2H-InSe (No. 194), neutral missing selenium atom, biaxially strained by -4.5% in the (0001) plane, supercell of 32 atoms, indium-rich | SevenNet-l3i5+D3(BJ) (machine-learned potential) | E_form 0.81 eV
InGaAlSb3 (No. 44), (010) surface plane, t_film = 6.7 Å | LDA (remark: doubtful) | electron work function 4.72 eV
ordered Hf0.25Zr0.25Ti0.5O2 (No. 119) | PBE | theoretical density 5.487 g cm⁻³ | mean nearest-neighbour distance 1.862 Å | a-axis lattice constant 6.823 Å | c lattice constant 6.416 Å | average distance d_avg from Zr to the 8 nearest atoms 2.258 Å | average distance d_avg from Hf to the 8 nearest atoms 2.240 Å
TbLaTe6 (No. 38) | PBE+D3(BJ) (remark: not the ground state) | formation energy per atom -1.04 eV per atom
ilmenite-type MnGeO3 (R-3), neutral H interstitial, 40-atom cell | PBEsol | greatest distance moved by any host atom 0.517 Å
Y2AlN3 (No. 146) | PBEsol | V/N 14.8 Å3/atom
TaPO5, (100) surface slab, roughly 10 angstroms thick, using the ordered phase's crystallographic axes, outermost oxygen atoms replaced by selenium | PBE | electron affinity 4.67 eV
ferroelectric orthorhombic HfO2 | PBE | a-axis lattice constant 5.268 Å | unit-cell parameter b 5.048 Å | c lattice constant 5.079 Å | theoretical density 10.35 g cm⁻³ | mean nearest-neighbour distance 2.068 Å | average distance d_avg from Hf to the 7 nearest atoms 2.156 Å; vs lab value: HfO2 (phase not stated): density = 10.2 g/cm³
Zn2SSe (R3m), (11-20) surface, 4.0 Å film | LDA | E_vac − E_VBM 6.06 eV
rock-salt NaF (Fm-3m), (001) surface, 7.0 Å film | PW91 | γ_surf 0.27 J m⁻²
Zr2Sc4VTe2 (No. 38) | PET-MAD-S 1.6 (machine-learned potential) | isotropic shear modulus μ (Hill approximation) 37.40 GPa | Hill-averaged Young's modulus 95.26 GPa | highest Γ-point phonon frequency of the simulation cell 277.8 1/cm | formation energy referenced to the P-62m phases of Zr6VTe2 and Sc6VTe2 -27.45 meV atom⁻¹ | Voigt-Reuss-Hill Poisson ratio ν_VRH 0.273 | isotropic aggregate V_P 4.668 km/s
ZrTi2N3 (Immm), (001) surface, 4.6 Å film | PBE | electron work function 3.49 eV
wurtzite Si0.5Ge0.5 (No. 186), (11-20) surface plane, hydrogen-terminated film, 9.9 Å thick | PBE | distance between the slab's top and bottom atomic planes, not counting H 7.817 Å | closest contact distance among atoms other than hydrogen 2.402 Å
Au3PS3 (No. 161), neutral sulfur-on-phosphorus antisite, 28 atoms per supercell | PBEsol (remark: doubtful) | total spin moment per cell 0.333 μ_B | highest spin moment of any atom 0.083 μ_B
TiMoN2 (No. 164), (10-10) surface plane, t_film = 5.0 Å | PET-MAD-S 1.6 (machine-learned potential) | γ_surf 1.95 J m⁻²
GaAl2N3 (No. 6) | PBE | average distance d_avg from Ga to the 4 nearest atoms 1.964 Å